## copper dialuminide in #140, pair of substitutional titanium (replacing aluminum) and interstitial carbon atoms, θ phase, 96-atom host supercell
RPBE on rescaled r2SCAN geometries results
remark: not checked against measurements; the interaction reaches far, so further shells and periodic images may matter
binding energy (most stable structure identified, positive for attraction and negative for repulsion): 0.133 eV

## am-InGaZnO4, O vacancy holding one H (charge 0; as H on metal; the missing O was bonded to 1 In, 1 Ga and 1 Zn; nearest metals Ga at 1.8 Å, Zn at 2.1 Å, In at 2.5 Å, Zn at 2.7 Å and Zn at 3.2 Å)
HSE06 on r2SCAN geometries results
remark: not checked against measurements; a learned potential made the glass; it may ionize in a larger cell; this form is never the stable one in HSE06
standard deviation σ of the entire In, Ga and H hyperfine pattern in ESR: 646.7 mT
rms width of the whole ESR spectrum from In, Ga and H hyperfine coupling with the dominant nucleus omitted: 22.5 mT
spin delocalization (participation ratio, fraction of the ~170-atom cell): 0.031

## gaseous S(O)H2, name: dihydridooxosulfur
PBE0-D3(BJ)//ωB97X-D3(BJ) results
remark: not checked against measurements
adiabatic IP: 9.92 eV
adiabatic EA (anion relaxes to weakly associated fragments): 0.82 eV
anion vertical detachment energy (anion consists of loosely bound fragments): 3.05 eV

## amorphous In-Ga oxide (In:Ga = 1:5), O atom (bonded to 2 In and 2 Ga; 3.51 Å from the defect) at an O vacancy holding one H (charge +1; as H on metal; the missing O was bonded to 3 Ga; nearest metals Ga at 1.9 Å, Ga at 2.1 Å, Ga at 2.3 Å, In at 3.0 Å and Ga at 3.4 Å)
HSE06 on r2SCAN geometries results
remark: such values missed their lab check; a learned potential made the glass
¹⁷O quadrupolar coupling constant C_Q: 2.06 MHz

## niobium diboride in #191, neutral niobium monovacancy (V_Nb)
r²SCAN results
remark: not checked against measurements; the ideal crystal is unstable in this method
defect formation energy with the Nb chemical potential set to bulk Nb: 1.35 eV

## C2H4 on Si-terminated Mo5Si3(110)
detailed balance with unit sticking on RPBE//rev-vdW-DF2 results
remark: the same calculation in rev-vdW-DF2 missed its lab check on binding energies
log10 k_des (s⁻¹) at 200 °C: 7.7
log10 k_des (s⁻¹) at 300 °C: 9.2
log10 k_des (s⁻¹) at 400 °C: 10.3

## beta-silicon nitride, substitutional aluminum impurity at the silicon site (Al_Si), q = -1, w/o free-carrier scattering, directional avg.
HSE06 (partly with r2SCAN force constants) + T-matrix and Boltzmann transport results
remark: the same calculation in r2SCAN missed its lab check on dopants that give free carriers; the defect's scattering is probably a little low; this method makes the pure crystal's conductivity far too high
κL at 300 K with 1 × 10¹⁷ defects/cm³: 204 W/mK
lattice thermal conductivity at 300 K for a defect concentration of 1 × 10¹⁸ cm⁻³: 204 W/mK
phonon contribution to the thermal conductivity at 300 K with 1 × 10¹⁹ defects per cm³: 198 W/mK
lattice thermal conductivity at 300 K for a defect concentration of 1 × 10²⁰ cm⁻³: 162 W/mK
300 K lattice thermal conductivity at a defect density of 1E21 cm-3: 88.8 W/mK

## (11-21)[1-100] symmetric tilt grain boundary in AlB2-type TiB2
RPBE results
remark: not checked against measurements
γGB: 2.509 J m-2

## gas-phase dissociative ionization e⁻ + SiH2F(NsBu2) → SiHF(NsBu2) + H⁺ + 2 e⁻
ωB97M-V//ωB97X-D3(BJ) results
remark: not checked against measurements
minimum energy thermochemically required for the reaction at 0 K: 17.52 eV

## reaction PH2Br⁺(g) → PH2⁺(g) + Br(g)
ωB97M-V//ωB97X-D3(BJ) results
remark: not checked against measurements
D(0 K): 2.85 eV

## amorphous Ga-Zn oxide (Ga:Zn = 5:1), O atom (neighbours Ga at 1.85 Å (which has 4 O), Ga at 1.86 Å (4 O), Ga at 1.92 Å (4 O); 2.78 Å from the defect) at an O vacancy holding one H (charge +1; as H on metal; the missing O was bonded to 2 Ga and 2 Zn; nearest metals Ga at 1.9 Å, Zn at 2.0 Å, Zn at 2.3 Å, Ga at 2.4 Å and Ga at 3.2 Å)
HSE06 ΔSCF on r2SCAN geometries results
remark: not checked against measurements; a learned potential made the glass; without the cell's charged background, about 0.2 eV higher per unit of positive charge
O 1s core-level binding energy shift relative to the O average in the defect-free film: 1.12 eV

## CH3NC adsorbed on Ni-terminated δ-Ni2Si(100) (axes b < a < c)
rev-vdW-DF2 results
nearest surface Ni distance from adsorbate C: 1.78 angstrom
nearest surface Ni distance from adsorbate N: 1.98 angstrom
r_max(C–N), adsorbate-internal bonds: 1.45 angstrom
d(C–H) in the adsorbate: 1.10 angstrom

## gas-phase reaction CH2CHCHCHCCH → CH2CHCCCCH + H2
CCSD(T)//PBE0-D3(BJ) results
remark: not checked against measurements
ΔH_rxn at 298 K: 172.4 kJ/mol

## monoclinic Hf0.25Zr0.75O2 (P21/c) with uncompensated O vacancies on 6.25% of O sites, relaxed lattice parameters and positions (zero stress), one Zr24Hf8O60 SQS, no configurational averaging
HSE06 on r2SCAN+rVV10 geometries results
remark: not checked against measurements
computed energy gap (counting any defect levels): 1.40 eV

## the gas-phase dissociation Mo(NMe2)4⁺ → Mo(NMe2)3⁺ + NMe2
ωB97M-V//ωB97X-D3(BJ) results
remark: not checked against measurements; a ground state's spin is unsure
D(0 K): 3.37 eV

## 2H-aluminum nitride, substitutional molybdenum impurity at the aluminum site (Mo_Al)
r2SCAN with HSE06 band edges results
remark: less sure for a partly filled d or f shell; an unsure finite-size correction; the host's gap may be too narrow
ε(+3/+2) − Ev: 1.24 eV
Ec − ε(+3/+2): 4.36 eV

## added Li atom in organosilicate glass (SiCOH), methyl-to-silicon ratio 2:3, q = +1, midgap Fermi level, mean over the most stable site in each supercell
DD-PBE0 on r2SCAN geometries results
remark: not checked against measurements; the glass is a bond-switching model
solution energy referenced to the isolated Li atom: -3.62 eV

## gaseous AsMe2Ph, name: dimethyl(phenyl)arsine
binary-encounter-Bethe (BEB) theory on Hartree-Fock orbitals with an ωB97M-V threshold results
remark: not checked against measurements
total electron ionization cross section at 10 eV: 0.974 Å²
total electron ionization cross section at 12 eV: 2.32 Å²
total electron ionization cross section at 15 eV: 4.69 Å²
total electron ionization cross section at 20 eV: 9.52 Å²
total electron ionization cross section at 30 eV: 16.5 Å²
total electron ionization cross section at 50 eV: 22.0 Å²

## bixbyite indium oxide in #206, substitutional cobalt impurity at the indium site (Co_In), charge +1, spin 1/2, on the In site with 6 O at a mean 2.18 Å, about S6 symmetry, nucleus: O with 4 In at 2.11 to 2.24 Å, 4.02 Å from the atom with the most spin, mean of 6 alike
HSE06 results
¹⁷O isotropic hyperfine coupling constant: -0.85 MHz
b(¹⁷O) in A∥ = a + 2b: -0.41 MHz
quadrupolar coupling constant χ of oxygen-17: 1.73 MHz
asymmetry of the EFG tensor: 0.60
spin-up minus spin-down electron count in the atom's Voronoi cell: 0.000 electrons

## cyclo[C(CH2CH3)CH2CH2CH2CH2] adsorbed on Ni/Si-terminated NiSi(010) (axes b < a < c)
rev-vdW-DF2 results
remark: this method missed its lab check
formation energy relative to CH4(g) and H2(g): 4.12 eV

## Pca2₁ HfO2, monodomain (011) film at a biaxial strain of +1%, Voigt axes set with 1 on the long axis and 3 on the polarization vector counted from the fluorite structure
r2SCAN+rVV10 results
clamped-ion e33: 0.62 C m⁻²
internal-strain part of the piezoelectric stress constant e33: -2.09 C m⁻²
elastic constant C33 without internal-strain relaxation: 444 GPa

## m-zirconia, substitutional carbon impurity at the oxygen site (C_O), charge +3, spin 1/2, on the O site with 3 Zr at a mean 2.09 Å, about C1 symmetry, nucleus: Zr with 7 O at 2.09 to 2.23 Å, 2.92 Å from the atom with the most spin
DD-PBE0 on HSE06 geometries results
⁹¹Zr quadrupole coupling constant CQ: 26.7 MHz
spin-up minus spin-down electron count in the atom's Voronoi cell: 0.009 electrons

## reaction H2O2 + Si(OH)(GeH3)(SiH3)2 → H2O + Si(OH)(GeH3)(SiH3)(OSiH3) in aqueous solution, non-ionized species at 1 mol·L⁻¹ in pure water, solvent not modeled explicitly
ωB97M-V/SMD//B3LYP-D4 results
remark: checked against only a few measurements
ΔG at 25 °C: -518.7 kJ/mol
ΔrE (electronic): -534.0 kJ/mol

## P substituting for Si at the (211) twin boundary in C11b MoSi2, on a Si site at a distance of 2.5 Å from the grain boundary plane, 1 solute atom per 0.85 nm² of boundary
r²SCAN results
remark: not checked against measurements
solute segregation energy, referenced to a substitutional site in bulk MoSi2 (negative values favour segregation): -0.08 eV

## electron-induced loss of a singly charged chlorine cation from gas-phase SnHCl2 leaving neutral SnHCl and 2 free electrons
ωB97M-V//ωB97X-D3(BJ) results
remark: not checked against measurements
minimum energy thermochemically required for the reaction at 0 K: 15.44 eV

## gas-phase reaction B(SiMe3)Cl2 → BCl2 + SiMe3
PBE0-D3(BJ) results
remark: not checked against measurements
BDE_298: 357.9 kJ/mol
reaction entropy ΔSr (298 K, 1 bar): 161 J/(mol K)

## amorphous In-Ga-Zn oxide (In:Ga:Zn = 3:1:1), Ga atom (neighbours O at 1.87, 1.90, 1.92 and 2.02 Å; H at 1.67 Å; nearest metal Zn at 2.92 Å; 1.68 Å from the defect) at an O vacancy holding one H (charge +1; as H on metal; the missing O was bonded to 3 In and 1 Ga; nearest metals Ga at 1.7 Å, In at 2.3 Å, In at 2.6 Å, In at 2.7 Å and In at 3.3 Å)
r²SCAN results
remark: such values missed their lab check; a learned potential made the glass
⁷¹Ga quadrupolar coupling constant C_Q: 6.7 MHz
asymmetry ηQ of the quadrupole coupling tensor: 0.51

## electron-induced loss of a singly charged chlorine cation from gas-phase SbH2Cl leaving neutral SbH2 and 2 free electrons
r2SCAN-D4//ωB97X-D3(BJ) results
remark: not checked against measurements
minimum energy thermochemically required for the reaction at 0 K: 16.23 eV

## interstitial O in amorphous In-Zn oxide (In:Zn = 5:1), at a site where it rests at charge 0 as a peroxide ion, with O bonded to Zn at 1.95 Å, In at 2.36 Å, and O bonded to Zn at 2.12 Å, In at 2.15 Å, Fermi level at the conduction band minimum, against ½O2
r²SCAN results
remark: a learned potential made the glass; not checked against measurements, and a related check on crystals missed; a single hole may be bound too weakly; one site in one model
energy of formation for charge state -1: 0.26 eV

## amorphous SiO2 with 4.1 OH per nm², reaction O-H* + Ru(tmm)(CO)3 → O-Ru(CO)3(tmm·H)* (Ru(tmm)(CO)3 = tricarbonyl(trimethylenemethane)ruthenium) at a full inhibitor layer of tris(dimethylamino)(methyl)silane (bound by SiMe(NMe2)3 + H* → SiC5H15N2* + C2H7N; 1.4 per nm²), less one molecule per cell,, 1.45 nm² cell
rev-vdW-DF2//r2SCAN+rVV10 results
remark: not checked against measurements; one patch of a glass that a learned potential made; the slab has a lower form
apparent activation energy relative to the separated reactants: 0.36 eV
reaction barrier from the adsorbed state: 1.06 eV
shift of the transition-state energy by the inhibitor, inhibited less uninhibited surface, each at its best site: 0.12 eV
reaction energy from the separated reactants to the adsorbed products: -1.06 eV

## monoclinic HfO2(001) film on an amorphous SiO2 substrate, O atom (bonded to 2 Si at 1.59 to 1.79 Å with an angle of 134°; 2.3 Å from the defect's centre; 4.1 Å into the amorphous SiO2 from the interface) at interstitial H (charge -1; 5.2 Å into the amorphous SiO2 from the interface) in a stack
PBEsol ΔSCF on HSE06 geometries results
remark: atoms' shifts narrowly missed their lab check; one small model of the interface
O 1s binding energy shift with respect to the same atom without the defect: -2.52 eV
initial-state contribution to the O 1s core-level shift relative to the same atom without the defect: -2.22 eV
final-state contribution to the O 1s core-level shift relative to the same atom without the defect: -0.30 eV

## AlH2Cp adsorbed on Al/Rh-terminated RhAl(110)
rev-vdW-DF2 results
remark: this method missed its lab check; some starts fell apart, so it may be short-lived
formation energy (against AlH2Cp(g)): -3.32 eV
formation energy, ΔE_form, using solid Al, CH4 gas and H2 gas as references: 3.26 eV